First-principles data

| compound | case | method | remark | E_ZPE [eV] |
|---|---|---|---|---|
| gaseous ScH(iPr)2 | name: hydridodiisopropylscandium | ωB97X-D3(BJ) | - | 5.132 |
| gaseous TeMe(NiPr2)⁺ | doublet, cation of: (diisopropylamido)(methyl)tellurium | ωB97X-D3(BJ) | the ion is at best metastable | 6.363 |
| gaseous CrO2(OEt)2⁻ | doublet, anion of: diethoxodioxochromium | ωB97X-D3(BJ) | - | 4.013 |
| gaseous Sc(OAc)3⁺ | doublet, rearranged, cation of: tris(acetato)scandium | ωB97X-D3(BJ) | - | 4.163 |
| gaseous SeH(NiPr2)⁺ | doublet, cation of: (diisopropylamido)hydridoselenium | ωB97X-D3(BJ) | the ion is at best metastable | 5.577 |
| gaseous PdCl2(tmeda)⁺ | doublet, cation of: dichloro(tetramethylethylenediamine)palladium | ωB97X-D3(BJ) | - | 6.337 |
| gaseous MnCp(CO)2(PF3) | name: dicarbonyl(cyclopentadienyl)(trifluorophosphine)manganese | ωB97X-D3(BJ) | - | 3.142 |
| gaseous BMe3(thf)⁺ | doublet, cation of: trimethyl(tetrahydrofuran)boron | ωB97X-D3(BJ) | - | 6.371 |
| gaseous SbH2(OtBu)⁻ | doublet, anion of: (tert-butoxo)dihydridoantimony | ωB97X-D3(BJ) | - | 3.701 |
| gaseous Zr(GeH3)(NMe2)3⁺ | doublet, cation of: tris(dimethylamido)(germyl)zirconium | ωB97X-D3(BJ) | - | 7.385 |
| gaseous VCl3(OtBu)⁻ | triplet, anion of: (tert-butoxo)trichlorovanadium | ωB97X-D3(BJ) | - | 3.531 |
| gaseous Y(NH2)(NEtMe)2⁺ | doublet, rearranged, cation of: amidobis(ethylmethylamido)yttrium | ωB97X-D3(BJ) | - | 6.623 |
| gaseous NiF(iPr-amd)⁺ | quartet, cation of: (N,N'-diisopropylacetamidinato)fluoronickel | ωB97X-D3(BJ) | a ground state's spin is unsure | 6.721 |
| gaseous Ta(CH2SiMe3)Cl4 | name: tetrachloro(trimethylsilylmethyl)tantalum | ωB97X-D3(BJ) | - | 3.930 |
| gaseous Y(NH2)(OiPr)2⁺ | doublet, cation of: amidodiisopropoxoyttrium | ωB97X-D3(BJ) | - | 5.984 |
| gaseous Co(CO)2(NO)(NMe3)⁻ | doublet, in loosely held pieces, anion of: dicarbonyl(nitrosyl)(trimethylamine)cobalt | ωB97X-D3(BJ) | - | 3.901 |
| gaseous WHEt5⁻ | doublet, rearranged, anion of: pentaethylhydridotungsten | ωB97X-D3(BJ) | - | 9.016 |
| gaseous LaH(iPr)2⁻ | doublet, rearranged, anion of: hydridodiisopropyllanthanum | ωB97X-D3(BJ) | - | 5.046 |
| gaseous Co(CF3)(CO)4⁺ | doublet, cation of: tetracarbonyl(trifluoromethyl)cobalt | ωB97X-D3(BJ) | - | 1.269 |
| gaseous Zr(OMe)3(OSiMe3)⁺ | doublet, cation of: trimethoxo(trimethylsiloxo)zirconium | ωB97X-D3(BJ) | - | 6.503 |
| gaseous YCl2(NiPr2)⁻ | doublet, rearranged, anion of: dichloro(diisopropylamido)yttrium | ωB97X-D3(BJ) | - | 5.339 |
| gaseous TeH(NHtBu)⁻ | doublet, in loosely held pieces, anion of: (tert-butylamido)hydridotellurium | ωB97X-D3(BJ) | - | 3.830 |
| gaseous LaCp2(SH)⁺ | doublet, cation of: bis(cyclopentadienyl)(sulfanyl)lanthanum | ωB97X-D3(BJ) | - | 4.844 |
| gaseous BH(tBu)2⁺ | doublet, cation of: bis(tert-butyl)borane | ωB97X-D3(BJ) | - | 6.936 |